Within dielectric-dependent PBE0, amorphous Ta0.7Si0.3O1.43N0.61 deposited on InAlAs2 (remark: a learned potential made the glass; this method failed its lab check) is found to have a computed dielectric film band gap (E_g) of 4.333 eV.
Within dielectric-dependent PBE0, amorphous Al2Hf2O7 deposited on GaSb (remark: a learned potential made the glass; this method failed its lab check) is found to have a computed dielectric film band gap (E_g) of 6.642 eV.
Within dielectric-dependent PBE0, amorphous Nb0.8Ti0.2O2.4 deposited on Si (remark: a learned potential made the glass; this method failed its lab check) is found to have a computed dielectric film band gap (E_g) of 5.295 eV.
amorphous Si0.6Ge0.4O2 deposited on monolayer MoSe2 was studied in dielectric-dependent PBE0 (remark: a learned potential made the glass; this method failed its lab check), where its computed dielectric film band gap (E_g) equals 8.542 eV.
Within dielectric-dependent PBE0, amorphous AlO0.6N0.6 deposited on Ge (remark: a learned potential made the glass; this method failed its lab check) is found to have a computed dielectric film band gap (E_g) of 4.699 eV.
amorphous ErTaO4 deposited on monolayer WS2 was studied in dielectric-dependent PBE0 (remark: a learned potential made the glass; this method failed its lab check; 4f levels left out), where its computed dielectric film band gap (E_g) equals 5.699 eV.
amorphous Y0.9Si0.1O1.55 on 4H-SiC was studied in dielectric-dependent PBE0 (remark: a learned potential made the glass), where its computed dielectric film band gap (E_g) equals 6.024 eV.
amorphous B2Ti2O7 deposited on 4H-SiC was studied in dielectric-dependent PBE0 (remark: a learned potential made the glass), where its computed dielectric film band gap (E_g) equals 6.172 eV.